| Crystal | Case | Method | Mean Bader charge on Ba atoms [e] | Mean Bader charge on Hf atoms [e] | Mean Bader charge on Mo atoms [e] | Mean Bader charge on O atoms [e] |
|---|---|---|---|---|---|---|
| Ba- and Mo-codoped o-HfO2 (Pca2₁), Ba at 3.12% and Mo at 3.12% of the cation sublattice | fully relaxed, single Hf30BaMoO64 SQS | r2SCAN+rVV10 | 1.54 | 2.73 | 2.84 | -1.35 |